Computed values

1. amorphous HfO₂ with 6.7×10¹⁴ F atoms/cm², etch step *HfF4 + *O + HF(g) + HF(g) → *HfF4-F + *O-H + HF(g) (HF splitting its H-F bond over HfF4 and O, with a second HF as the proton's relay), bonded neighbors of one Hf in the initial state: O (1.96, 2.03, 2.03 Å), F (2.16, 2.18, 2.25, 2.43 Å), lateral cell area 1.19 nm²: RPBE//r2SCAN+rVV10 (remark: not checked against measurements; one patch of a glass that a learned potential made; one site of one small amorphous model; other bonds change too; the product isn't quite the equation's; the surface is metastable, as it has a lower form) ΔE (separated reactants → separated products) -0.81 eV, reaction energy to the adsorbed products, referenced to the separated reactants, excluding desorption -0.82 eV, energy change on desorption of the gaseous product 0.02 eV
2. the reaction Al(iPr-amd)(CH3)2* → Al(CH3)2* + iPr-amd* on Al/Ni-terminated NiAl(110), iPr-amd: N,N'-diisopropylacetamidinate: optB88-vdW//rev-vdW-DF2 (remark: this method puts whole depositions too far uphill) reaction energy at infinite separation of the adsorbed species -0.11 eV
3. Ge(111) with a monolayer of H (one on each outermost Ge atom), etch step (*Ge)GeH3 + H(g) → *Ge• + GeH4(g) (H• breaking the last Ge-Ge back bond; once the site has reacted with 2 H2), computational cell spanning 1.25 nm² in the surface plane: r2SCAN+rVV10 (remark: not checked against measurements; may include the relief of strain in an etched pit) ΔE_rxn with reactants and products at infinite separation -1.72 eV, E(adsorbed products) − E(separated reactants) -1.97 eV, E_des of the gaseous product 0.25 eV
4. the reaction CHCCHCHCO* → CCHCHCO* + CH* on Mo(110): rev-vdW-DF2 (remark: not checked against measurements) reaction energy at infinite separation of the adsorbed species -0.16 eV
5. amorphous WO3 with 4.1 OH per nm² (a model of tungsten's native oxide), reaction O-H* + Hf(OtBu)4 → O-Hf(OtBu)3* + tBuOH (Hf(OtBu)4 = tetrakis(tert-butoxo)hafnium), 1.46 nm² cell: rev-vdW-DF2//r2SCAN+rVV10 (remark: not checked against measurements; one patch of a glass that a learned potential made) reaction energy to the adsorbed products, relative to the separated reactants -1.75 eV, reaction energy between isolated reactants and isolated products -0.56 eV, gaseous product desorption energy 1.19 eV
6. H-terminated Si(001)-(2×1) with one subsurface C atom directly below the reaction site, reaction BH3(g) + H* → BH2* + H2(g) (exchange with a surface group; the two bonds swap partners) at a surface Si atom, cell cross-section 2.36 nm² parallel to the surface: ωB97M-V//r2SCAN+rVV10 (remark: not checked against measurements) energy of the separated products relative to the separated reactants -0.11 eV, reaction energy to the adsorbed product state, referenced to the separated reactants, before desorption -0.12 eV, ΔE_des of the gaseous product 0.00 eV
7. loss of one H atom from adsorbed CH₃NC(CH₃)(O)NCH₃ to the Co(0001) surface, leaving CH₃NC(CH₃)(O)NCH₂* and H*: optB88-vdW//rev-vdW-DF2 (remark: not checked against measurements) reaction energy at infinite separation of the adsorbed species -0.02 eV
8. fluorinated β-Ga₂O₃ (010) surface with an F coverage of 11.6 nm⁻², ligand transfer F* + BCl3 → Cl* + BFCl2, which hands Cl to a top Ga atom (originally bonded to 3 F and 2 O; already with 2 Cl in place of as many F), simulation cell with a 1.37 nm² cross-section parallel to the surface: r2SCAN+rVV10 (remark: not checked against measurements; the ligand ends on another atom; the surface is metastable, as it has a lower form) ΔE (separated reactants → separated products) -0.94 eV
9. amorphous Si3N4 with 4.3 NH2 and 4.3 NH per nm², carrying the product of N-H* + WF6 → N-WF5* + HF, reaction WF5* + H2 → WHF4* + HF, 1.16 nm² cell: r2SCAN+rVV10 (remark: not checked against measurements; its edge-sharing tetrahedra may be unusually reactive; one patch of a glass that a learned potential made; the precursor's own reaction is doubtful; the slab has a lower form) reaction energy between isolated reactants and isolated products 1.58 eV, reaction energy from the separated reactants to the separated products, with the surface annealed 1.43 eV
10. the reaction CCHCH2CHC* → CCHCHCHC* + H* on Ir(111): RPBE//rev-vdW-DF2 (remark: not checked against measurements) reaction energy at infinite separation of the adsorbed species 0.14 eV
11. the reaction CCHCCHC* → CHCCHC* + C* on Rh(111): r2SCAN+rVV10//rev-vdW-DF2 (remark: not checked against measurements; the slab's lower magnetic state isn't used) reaction energy at infinite separation of the adsorbed species -0.20 eV
12. hydrogenated amorphous silicon carbonitride (SiCN:H) with 39% H (modelled as Si36N22C28H54), reaction Si-C + H2S → Si-SH + H-C of one molecule with one Si-C bond, at one 1.9 Å bond picked as typical, with the attacked Si bonded to 1 N and 3 C, and the leaving C to 1 H and 3 Si at angles of 104°, 110° and 121° to the bond: rev-vdW-DF2 on r2SCAN+rVV10 geometries (remark: the same calculation in r2SCAN+rVV10 missed its lab check on reaction energies; the glass is a bond-switching model) ΔEr with respect to the isolated gas molecule and the empty glass host (exothermic if < 0) 1.98 eV
13. cyclo[C(CH₂CH₃)(SiH)CHCHCHCH]* → cyclo[C(CH₂CH₃)(Si)CHCHCHCH]* + H* on Si-terminated IrSi(011) (b < a < c): r2SCAN+rVV10//rev-vdW-DF2 (remark: not checked against measurements) reaction energy at infinite separation of the adsorbed species 0.22 eV
14. Si(100)-(2×1):H with one H on each dimer atom, etch step (*Ge)(*Si)(*SiH)SiH + F2(g) → (*Ge)(*Si)SiHF + *SiHF (F2 breaking the Si-Si dimer bond; Ge in place of one of the site's Si neighbours), simulation cell with a 1.18 nm² cross-section parallel to the surface: ωB97M-V//r2SCAN+rVV10 (remark: not checked against measurements) energy of the product relative to the separated reactants -7.99 eV, ΔE_rxn (separated reactants → product, most favourable site found) -8.08 eV
15. a-InGaZnO₄ with 6.9 OH/nm², reaction O-H* + O-SiCl3* → (O)2SiCl2* + HCl (later ligand exchange; following O-H* + SiCl4 → O-SiCl3* + HCl; the grafted Si is bonded to one O of the surface), cell cross-section 1.16 nm² parallel to the surface: HSE06-D3(BJ)//r2SCAN+rVV10 (remark: not checked against measurements; may be largely strain; one patch of a glass that a learned potential made) ΔE to the non-interacting products (reaction energy) 0.19 eV, reaction energy, final state = products on the surface before desorption -0.29 eV, ΔE_des of the gaseous product 0.48 eV
16. Si₀.₅Ge₀.₅(100)-(2×1), with one F on each dimer atom, etch step (*Ge)2GeF2 → the surface without it + GeF2(g) (GeF2 leaving; once the site has reacted with 1 F2), simulation cell with a 1.22 nm² cross-section parallel to the surface: RPBE//r2SCAN+rVV10 (remark: not checked against measurements; one random arrangement of the alloy) ΔEr for forming the adsorbed products, before they desorb 0.62 eV